DFT results

ωB97M-V//r2SCAN+rVV10 run on Si(100)-(2×1), with one H on each dimer atom, reaction Si-H* + Hf(NEtMe)4 → Si-Hf(NEtMe)3* + HNEtMe (Hf(NEtMe)4 = tetrakis(ethylmethylamido)hafnium), 1.18 nm² cell (remark: r2SCAN+rVV10 missed its lab check on barriers; crowded by its periodic images) finished: barrier height measured from the adsorbed state = 0.85 eV, transition-state energy referenced to the reactants at infinite separation = -0.15 eV
HSE06-D3(BJ)//r2SCAN+rVV10 run on α-quartz SiO2(10-10) with 7.6 vicinal silanols per nm², etch step (*O)3Si(OH) + HCl(g) → (*O)3SiCl + H2O(g) (HCl replacing OH), 1.31 nm² cell (remark: r2SCAN+rVV10 missed its lab check on barriers) finished: barrier height ΔE‡ above the adsorbed pre-reaction complex = 1.41 eV, ΔE‡ measured from the separated reactants = 1.00 eV, backward barrier from the surface-bound products = 1.08 eV
HSE06-D3(BJ)//r2SCAN+rVV10 run on β-Si3N4 (0001) surface with NH2 and NH densities of 6.0 and 6.0 nm⁻², respectively, reaction N-Hf(C5H5)(NMe2)2* + NH3 → N-Hf(C5H5)(NH2)(NMe2)* + HNMe2 (co-reactant's ligand exchange; following N-H* + HfCp(NMe2)3 → N-Hf(C5H5)(NMe2)2* + HNMe2; the grafted Hf is bonded to one NH of the surface), 1.50 nm² cell (remark: r2SCAN+rVV10 missed its lab check on barriers) finished: ΔE‡ (from the adsorbed state) = 0.81 eV, apparent barrier referenced to separated reactants = 0.47 eV, backward barrier from the adsorbed products = 0.35 eV, overall kinetic barrier for reaction and desorption (largest cumulative climb between any state and a later one) = 0.81 eV
r2SCAN+rVV10 run on amorphous Al2O3 with a surface F density of 7.2 nm⁻², reaction MoF6 → MoF5* + F*, 1.11 nm² cell (remark: this method missed its lab check on barriers; a lower, reacted state exists; includes a rearrangement of the surface; one patch of a glass that a learned potential made; the slab has a lower form) finished: barrier height measured from the adsorbed state = 0.15 eV
r2SCAN+rVV10 run on hydroxylated monoclinic HfO2(001), with 7.6 bridging OH per nm², reaction O-H* + AlMe2(OiPr) → O-AlMe(OiPr)* + CH4 (first ligand exchange), 1.06 nm² cell (remark: this method missed its lab check on barriers) finished: intrinsic activation energy (adsorbed state to transition state) = 0.76 eV, E(TS) − E(separated reactants) = -2.14 eV, backward activation energy from the adsorbed product complex = 0.75 eV
r2SCAN+rVV10 run on otherwise clean Ge(001)-2×1, strained by +1.5% in its plane, reaction H* + H* → H2(g) (recombinative desorption) at neighbouring atoms of two dimers in one row (Ge-H and Ge-H), 2.64 nm² cell (remark: this method missed its lab check on barriers) finished: E_act = 1.58 eV, backward barrier from the adsorbed products = 0.60 eV